Formula & Symmetry & System & Theory & Result \\
\hline
AlB4N3P2 & R3m, #160 & -3% biaxial (0001) strain at constant perpendicular cell length & DFT-r2SCAN & average nearest-neighbor distance 1.692 Å; shortest B nearest-neighbour distance 1.537 Å; distance from B to its farthest first-shell neighbor 1.945 Å \\
Pb2Mg2SeSTe2 & Pm, #6 & - & DFT-HSE06 & minimum optical phonon frequency ω_min at the Γ point (imaginary modes negative) 37.71 cm^-1 \\